Calculated properties

Formula; Space group; Theory; Atomic volume [Å^3/atom]
tetragonal Si₃Ge₂Sn; No. 119; DFT (r2SCAN); 23.1
monoclinic PtHfS₃Se; No. 8; HSE06+D3(BJ); 20.1